Calculated properties

LDA predicts that FeNbSe4 (P-6m2) has a near-Fermi-level density of states (DOS, window half-width ≈ 0.2 eV) of 0.726 states/eV per atom, a spin polarization P close to the Fermi level of -13.82 % and a maximum site-projected spin moment of 1.637 μB. revPBE predicts that Cu2PbO2 (C2/c, No. 15) (remark: doubtful: it includes the strain energy of another functional's geometry) has a formation energy per atom of -0.62 eV per atom.